Simulation summary

formula, case, functional, remark, result
gallium-oxygen glass (40 at.% Ga and 60 at.% O), "point defect Ta_Ga, site average, Fermi energy at the valence-band edge, relative to body-centred cubic tantalum and alpha-phase gallium", r2SCAN, the same calculation in HSE06 failed its lab check; a learned potential made the glass, "ΔHf of the defect, charge state +2 -6.12 eV; ΔHf of the defect, charge state 0 -0.26 eV"
"indium-gallium-zinc-oxygen glass (14.3 at.% In, 14.3 at.% Ga, 14.3 at.% Zn and 57.1 at.% O)", "point defect S_O, average over sites, Fermi level at the valence band maximum, referenced to orthorhombic S8 and the O2 molecule", r2SCAN, the same calculation in HSE06 failed its lab check; a learned potential made the glass; only 1 of 6 sites gave a value, "ΔHf of the defect, charge state -1 4.36 eV"
silicon-oxygen glass (33.3 at.% Si and 66.7 at.% O), "point defect Ca_Si, site-averaged, EF at VBM, μ from fcc Ca and elemental Si", r2SCAN, the same calculation in HSE06 failed its lab check; a learned potential made the glass, "ΔHf of the defect, charge state 0 5.30 eV; ΔHf of the defect, charge state -1 7.43 eV; ΔHf of the defect, charge state -2 10.32 eV"
titanium-oxygen glass (33.3 at.% Ti and 66.7 at.% O), "point defect Zn_Ti, site-mean value, εF = 0 at VBM, reference phases: zinc (hcp), titanium (ω)", r2SCAN, the same calculation in HSE06 failed its lab check; a learned potential made the glass, "ΔHf of the defect, charge state 0 7.73 eV; ΔHf of the defect, charge state -1 9.12 eV; ΔHf of the defect, charge state -2 9.78 eV"